Simulation summary

When substitutional Si on the C site near the interface of SiO<sub>2</sub> on the polar faces of 4H-SiC, model 3 (interface 1: SiO<sub>2</sub> on Si-face 4H-SiC(0001), depth in SiC: 6.4 Å, nearest neighbors of site: 4 Si) is calculated with HISS (remark: one site in one model; one charge is only metastable; the same calculation in HSE06 missed its lab check), the ε(+2/+1) − E<sub>VBM</sub>, 4H-SiC is -0.15 eV.
When the oxidation of the Ge–Si bond in SiGe (modeled by the cluster GeH(SiH<sub>3</sub>)(OH)-SiH<sub>3</sub>) by H<sub>2</sub>O<sub>2</sub> combined with HF in aqueous solution (3 further explicit H2O molecules, [etchant] 1 M, preassociated, alternative path, multistep oxidation pathway) is calculated with r2SCAN-D4/SMD//B3LYP-D4 (remark: this method missed its lab check; ωB97M-V's barriers for Ge and SiGe are far above those from measured etch rates), the Gibbs free energy of activation ΔG‡ at 25 °C for the greatest climb from the reactants or any previously reached minimum is 59.6 kJ/mol.
We ran TASK on r2SCAN+rVV10 geometries on 2H-MoSe<sub>2</sub>:Fe (P63/mmc, [Fe] = 6.7×10²⁰ cm⁻³, 4.17% of Mo sites) (bulk vdW solid, neutral dopant array, undoped-host lattice parameters from r2SCAN+rVV10, site point group mm2, SOC off) (remark: not checked against measurements; another form is close in energy, and other methods may prefer it) and found that its theoretical band centre of the majority-spin Fe d impurity band in the band gap above the VBM is 0.50 eV, its theoretical onset of the majority-spin Fe d-derived gap states above the VBM is 0.44 eV, its theoretical highest energy of the majority-spin Fe d-like gap state above the top of the valence band is 0.57 eV, its electron filling of the spin-majority Fe d-derived gap level is 0.0 % and its share on Fe of the majority-spin Fe d level in the gap is 30 %.
When phosphorus-substituted AlN in the layered hexagonal structure held planar, with 8.33% of anion sites occupied by P (unstrained Al<sub>48</sub>P<sub>4</sub>N<sub>44</sub> supercell) is calculated with r²SCAN (remark: not checked against measurements), the total energy relative to the wurtzite structure is 365.0 meV per formula unit.
We ran ωB97M-V/SMD//B3LYP-D4 on the third transition state in the aqueous cleavage of the Ta-O bond of TaO(OH)2-OTaO(OH)2 (a cluster model of Ta2O5) by HF (3 further explicit waters, etchant at 1 mol/L, a path on which the metal first binds the new group; at this point: Ta-O breaks and H transfer) and found that its Wiberg bond index of the Ta–O bond to the leaving group is 0.06, its IAO charge on the central Ta atom is 1.98 e and its IAO charge on the leaving O is -0.81 e.
When the etch step *Zr + *NH2 + HF(g) → *Zr-F + NH3(g) (HF turning NH2 into NH3; once the site has reacted with 2 HF) on (100)-oriented ZrN with a clean surface (A = 1.36 nm² per surface cell) is calculated with RPBE//r2SCAN+rVV10 (remark: not checked against measurements; other bonds change too), the reaction energy from the separated reactants to the separated products, at the best site found is -0.81 eV.
We ran LAK ΔSCF on r2SCAN geometries on a Ga atom (neighbours O at 1.82, 1.85 and 1.86 Å; H at 1.57 Å; nearest metal Ga at 3.14 Å; 1.57 Å from the defect) at an O vacancy holding one H (charge -1; as H on metal; the missing O was bonded to 1 In and 2 Ga; nearest metals In at 1.7 Å, Ga at 1.9 Å, Ga at 2.4 Å, In at 3.2 Å and Ga at 3.4 Å) in amorphous In-Ga-O with In:Ga = 2:1 (remark: not checked against measurements; a learned potential made the glass; it may ionize in a larger cell; metals trap two of the electrons, and in HSE06 such forms are almost never as stable as charge +1; without the cell's charged background, about 0.2 eV higher per unit of positive charge) and found that its Ga 2p core-level binding energy shift relative to the Ga average in the defect-free film is -0.50 eV.
When an added Ca atom in a-Al<sub>3</sub>O<sub>3</sub>N (charge state q = +2, electron chemical potential at midgap, average over the cells' most stable sites) is calculated with r²SCAN (remark: not checked against measurements; a learned potential made the glass; the glass settled further in some cells), the dissolution energy relative to bulk Ca is -1.75 eV and the solution energy relative to a free Ca atom is -3.86 eV.
We ran rev-vdW-DF2 on the reaction Cu(P(CH3)3)(Cp)* → Cu(cyclo[CCHCHCHCH])(P(CH3)3)* + H* on Al-terminated θ-CuAl2(001) precovered with 6.6 CH3 per nm² (lateral cell area: 1.83 nm²) (remark: the layer rearranges into a higher form than its reference, and a lower one may exist) and found that its r(C···H) of the scissile bond in the transition structure is 1.71 Å, its imaginary frequency of the transition state (magnitude, rigid slab) is 891 cm⁻¹, its Bader charge on the adsorbate in the transition state (net) is -1.29 e and its ΔZPE‡ (forward) is -0.20 eV.
When anatase-phase TiO<sub>2</sub> with 1 Ti replaced by Er and 1 O replaced by F in a cell of 16 formula units (zero-stress geometry in Pm, lowest-energy atomic arrangement found, directions of the perfect anatase cell, taking a ≤ b) is calculated with r2SCAN+rVV10 (remark: not checked against measurements; functionals disagree on whether it's polar; includes local shifts around the defects), the polar displacement parallel to a averaged over titanium sites is 0.000 Å, the average polar displacement of Ti along b is 0.006 Å and the mean polar off-centring of titanium along the c axis is 0.020 Å.
We ran RPBE//rev-vdW-DF2 on the reaction Si3H8* → SiH3SiH2* + SiH3* on Si-terminated PtSi(011) (axes b < a < c) precovered with 4.4 PF3 per nm² (lateral cell area: 1.58 nm²) (remark: the layer has a lower arrangement that the search missed; the layer rearranges into a lower form than its reference; the search may have missed a lower arrangement of the layer; only an estimate, as no saddle converged) and found that its energy of the activated complex relative to the reactant in the gas phase is 0.77 eV and its E<sub>TS</sub>(covered) − E<sub>TS</sub>(clean), both relative to the gas phase is -0.38 eV.
We ran PBEsol ΔSCF on r2SCAN+rVV10 geometries on an S atom (bonded to H and C, and to Al of the surface; donating an H bond to F) of intact adsorbed EtSH on AlN(0001) with 0.75 F per top-layer Al atom (coverage = 1.00/nm2) (remark: its lab check passed, but had no case like this; the slab has an unscreened polarization field; the slab's own field lowers the top's lines by roughly 0.55 eV against the substrate's; a bond of the surface opens) and found that its S 2p3/2 binding energy (referenced to the vacuum level of the adsorbate-free surface, calibrated to one measured line) is 169.89 eV.